Calculated properties

Calculations on the reaction [C2H6N]* + MoO2Cl2 → Cl* + [C2H6N]MoO2Cl at a full inhibitor layer of (dimethylamino)trimethylsilane (bound by SiMe3(NMe2) + F* → C2H6N* + SiC3H9F; 2.5 per nm²), less one molecule per cell, on F-terminated amorphous HfO2 (6.7 F nm⁻²) (lateral cell area: 1.19 nm²) with r2SCAN+rVV10 (remark: one patch of a glass that a learned potential made; the slab has a lower form) yield a transition-state Bader charge of the reacting Hf atom of 2.74 e, a transition-state Bader charge of the reacting N atom of -1.21 e, a transition-state Bader charge of the reacting Mo atom of 2.48 e and a transition-state Bader charge of the reacting Cl atom of -0.56 e.

Calculations on the reaction RuCpEt(CO)2 → Ru(C5H5)Et(CO)* + CO* (RuCpEt(CO)2 = dicarbonyl(cyclopentadienyl)(ethyl)ruthenium) at a full inhibitor layer of acetic acid (bound by AcOH → C2H3O2* + ½ H2; 5.6 per nm²) on bare TiN(100) (1.78 nm² cell) with rev-vdW-DF2//r2SCAN+rVV10 (remark: not checked against measurements; a product has no bond to the surface, and might desorb; its electronic state is in doubt) yield an adsorbed-product state energy with respect to the isolated reactants of 1.78 eV.

With transition-state theory on optB88-vdW//r2SCAN+rVV10, we obtain for the reaction C10H23Si* + H2 → C10H24Si + H* at a full inhibitor layer of (dimethylamino)dimethyl(octyl)silane (bound by SiMe2(nOct)(NMe2) + H* → SiC10H23* + C2H7N; 0.7 per nm²) on methylated a-SiO2 representing SiOCH, with surface densities of 2.8 nm⁻² for Si-CH3 and 1.4 nm⁻² for OH (lateral cell area 1.45 nm², under 10 Pa of gas) (remark: r2SCAN+rVV10 missed its lab check on layers' densities and losses; crowded by its periodic images; one patch of a glass that a learned potential made; the slab may have a lower form) a base-10 logarithm of the per-site net rate in s⁻¹ at 150 °C, assuming no competing reactions of -26.9, a base-10 logarithm of the per-site net rate in s⁻¹ at 250 °C, assuming no competing reactions of -21.1, a base-10 logarithm of the per-site net rate in s⁻¹ at 350 °C, assuming no competing reactions of -17.2 and a base-10 logarithm of the per-site net rate in s⁻¹ at 450 °C, assuming no competing reactions of -14.4.

With transition-state theory on r2SCAN+rVV10, we obtain for tricarbonyl(trimethylenemethane)ruthenium adsorbed on a full inhibitor layer of (dimethylamino)dimethyl(octyl)silane (bound by SiMe2(nOct)(NMe2) → SiC12H28N* + ½ H2; 1.9 per nm²), less one molecule per cell, on clean Ru(0001) surface (lateral cell area 1.57 nm², under 10 Pa of gas) (remark: not checked against measurements; it binds more strongly between the inhibitors; the reference layer relaxed to a lower form; with estimated vibrations) a log10 θeq of the intact molecule at 250 °C, neglecting reactions of -9.6.

Calculations on the reaction C6H5* + H2 → C6H6 + H* at a full inhibitor layer of C6H6 (bound by C6H6 → C6H5* + ½ H2; 2.7 per nm²) on clean W(110) surface (lateral cell area 1.48 nm², under 10 Pa of gas) with transition-state theory on r2SCAN+rVV10 (remark: this method missed its lab check on layers' densities and losses) yield an EA (Arrhenius) for volatile product desorption at 250 °C of 2.50 eV, a log10 of the product desorption prefactor in s⁻¹ (250 °C) of 17.5 and a log10 of the rate coefficient for desorption of the gaseous product in s⁻¹ at 250 °C of -6.6.

With r2SCAN+rVV10, we obtain for H2 adsorbed on amorphous Al2O3 (7.2 OH/nm²) after O-H* + RuCp2 → O-Ru(C5H5)* + CpH (lateral cell area: 1.11 nm²) (remark: a bond of the adsorbed molecule is much longer than in the gas; one patch of a glass that a learned potential made; the slab has a lower form) a change in the cell's dipole moment on adsorption (positive if its positive end points outward) of 0.16 e Å, a ZPE correction to the adsorption energy of 0.16 eV and a ΔS_ads (harmonic, 250 °C, 1 bar) of -127 J/(mol K).

Calculations on bis(ethylcyclopentadienyl)ruthenium adsorbed on a full inhibitor layer of (dimethylamino)dimethyl(octyl)silane (bound by SiMe2(nOct)(NMe2) → SiC12H28N* + ½ H2; 1.3 per nm²) on bare Cu(111) (1.48 nm² cell) with transition-state theory on optB88-vdW//r2SCAN+rVV10 (remark: not checked against measurements; with estimated vibrations) yield a molecular desorption activation energy from the local Arrhenius slope at 250 °C of 0.86 eV, a common logarithm of k_des in s⁻¹ for the molecularly adsorbed species leaving intact at 150 °C of 8.0, a common logarithm of k_des in s⁻¹ for the molecularly adsorbed species leaving intact at 250 °C of 10.0 and a common logarithm of k_des in s⁻¹ for the molecularly adsorbed species leaving intact at 350 °C of 11.3.

Calculations on tricarbonyl(2,3-dimethylbutadiene)ruthenium adsorbed on β-Si3N4(0001) with Si-H and NH surface densities of 6.0 and 6.0 nm⁻² (lateral cell area 1.50 nm², under 10 Pa of gas) with transition-state theory on optB88-vdW//r2SCAN+rVV10 (remark: not checked against measurements) yield a log10 θeq of the intact molecule at 250 °C, neglecting reactions of -7.6.